compound	symmetry	case	theory	remark	highest phonon wavenumber at q = 0 (without LO–TO splitting) [cm⁻¹]	measured
FeIn	P6/mmm, hexagonal	-	SevenNet-0 (machine-learned potential)	without LO-TO splitting	211	-
γ-InSe	R3m	+2.25% shear strain between [1-100] and [11-20]	vdW-DF2	without LO-TO splitting	195	unstrained InSe (γ (3R), R3m): highest zone-centre phonon = 225 cm⁻¹ (single crystal, A1 nonpolar mode, Raman scattering)